DFT results

| crystal | symmetry | system | functional | CBM depth below vacuum [eV] |
|---|---|---|---|---|
| clinopyroxene manganese metagermanate | - | (010) slab, terminated by 2 O, with Mn beneath, from the bulk band edges | hybrid DFT (HSE06) | 3.69 |
| Hg3ZnS4 | P-43m | (110) surface, ending in half a plane of Hg over S, from the bulk band edges | r²SCAN+rVV10 | 6.32 |